Calculated properties

V$_{2}$AlC MAX phase [No. 194] by r2SCAN -> net magnetic moment μ 0.00 μ_B/atom
Bi6RuO12 [P-1] by r2SCAN -> net magnetic moment μ 0.00 μ_B/atom
Ca$_{7}$Y$_{5}$Os$_{4}$O$_{24}$ [No. 1] by r2SCANh -> net magnetic moment μ 0.03 μ_B/atom
MgRhSn$_{2}$ [No. 12] by r2SCAN -> net magnetic moment μ 0.00 μ_B/atom
La15Cu16InO16S16 [I4mm] by r2SCAN -> net magnetic moment μ 0.00 μ_B/atom
Ca2IrAs [Amm2] by r2SCAN+rVV10 -> net magnetic moment μ 0.00 μ_B/atom
Y3Ni8Ge8 [P4/mmm] by r2SCAN -> net magnetic moment μ 0.00 μ_B/atom
CdIn$_{4}$As$_{4}$Te [No. 164] by r2SCAN+rVV10 -> net magnetic moment μ 0.00 μ_B/atom
InMoAs$_{22}$Te$_{12}$Se$_{24}$ [No. 6] by r2SCAN+rVV10 -> net magnetic moment μ 0.00 μ_B/atom
Ba$_{2}$Ti$_{4}$O$_{7}$N [No. 139] by r2SCAN -> net magnetic moment μ 0.00 μ_B/atom
TiVSbO$_{6}$ [No. 29] by r2SCAN+U (remark: the magnetic order is undecided) -> net magnetic moment μ 0.00 μ_B/atom
CsCoGaRuO$_{6}$ [No. 20] by r2SCAN+rVV10 -> net magnetic moment μ 0.00 μ_B/atom
AlF$_{2}$ [No. 74] by r2SCAN -> net magnetic moment μ 0.00 μ_B/atom
NaPtIn$_{2}$ [No. 225] by r2SCAN+rVV10 -> net magnetic moment μ 0.00 μ_B/atom
RbNa7(C2O4)4 [P1] by r2SCAN+rVV10 -> net magnetic moment μ 0.00 μ_B/atom
AlPS$_{4}$ [No. 14] by r2SCAN+rVV10 -> net magnetic moment μ 0.00 μ_B/atom
ordered Ga$_{0.5}$Al$_{0.5}$N [No. 156] by HSE06 -> net magnetic moment μ 0.00 μ_B/atom
Y$_{2}$TeO$_{6}$ [No. 150] by HSE06 -> net magnetic moment μ 0.00 μ_B/atom
Ba$_{7}$Hf$_{4}$O$_{13}$(O$_{2}$)$_{2}$ [No. 15] by r2SCAN+rVV10 -> net magnetic moment μ 0.00 μ_B/atom
Sc$_{2}$Nb$_{5}$C$_{5}$ [No. 2] by r2SCAN -> net magnetic moment μ 0.00 μ_B/atom
Ca6As2Se3 [C2/m] by r2SCAN -> net magnetic moment μ 0.00 μ_B/atom
TaPd [No. 129] by r2SCAN -> net magnetic moment μ 0.00 μ_B/atom
Mo$_{2}$FeAl$_{3}$ [No. 166] by r2SCAN -> net magnetic moment μ 0.27 μ_B/atom
ordered SiTe$_{1.25}$Se$_{0.75}$ [No. 14] by r2SCAN -> net magnetic moment μ 0.00 μ_B/atom
Ta$_{2}$CdC [No. 164] by PBEsol -> net magnetic moment μ 0.00 μ_B/atom
Pd$_{33}$Se$_{4}$ [No. 38] by r2SCAN+rVV10 (remark: the magnetic order is undecided) -> net magnetic moment μ 0.23 μ_B/atom
Cd$_{14}$GeTe$_{16}$ [No. 111] by r2SCAN+rVV10 -> net magnetic moment μ 0.00 μ_B/atom
ZnGe$_{2}$I$_{6}$ [No. 8] by r2SCAN -> net magnetic moment μ 0.00 μ_B/atom
Sc$_{2}$Cr$_{3}$O$_{12}$ [No. 2] by r2SCAN+rVV10 -> net magnetic moment μ 0.00 μ_B/atom
KV$_{3}$O$_{8}$ [No. 11] by r2SCAN+rVV10 -> net magnetic moment μ 0.00 μ_B/atom
Hf3Ta2Si6S [Pmmn] by r2SCAN -> net magnetic moment μ 0.00 μ_B/atom
HfW$_{2}$B$_{4}$ [No. 71] by r2SCAN -> net magnetic moment μ 0.00 μ_B/atom